{"compound": "AlN(0001) with 0.75 F per top-layer Al atom", "system": "surface Al atom (bonded to 3 N and F; 1.8 Å below the adsorbate-free surface's top heavy atom; one of 2 alike) beside intact adsorbed SiH4, adsorbed at an areal density of 1.00/nm²", "method": "HSE06 ΔSCF on r²SCAN+rVV10 geometries", "remark": "its lab check passed, but had no case like this; the slab has an unscreened polarization field; the slab's own field lowers the top's lines by roughly 0.55 eV against the substrate's; its calibration, in a metal, may not carry over; a bond of the surface opens", "Al 2p3/2 BE (vs. E_vac of the adsorbate-free surface, one-point calibration to experiment) [eV]": 80.94}
{"compound": "amorphous Ta₂O₅ surface with OH at an areal density of 4.7 nm⁻²", "system": "Al atom (in CH3AlCl; bonded to C and Cl, and to 3 O of the surface) of the adsorbed product of the step O-H* + AlMe2Cl → O-AlMeCl* + CH4, adsorbed at an areal density of 0.79/nm²", "method": "r²SCAN ΔSCF on r²SCAN+rVV10 geometries", "remark": "its lab check passed, but had no case like this; one small patch, and a learned potential made the glass; the surface is metastable, as it has a lower form; its calibration, in a metal, may not carry over; the product may have lower forms", "Al 2p3/2 BE (vs. E_vac of the adsorbate-free surface, one-point calibration to experiment) [eV]": 78.50}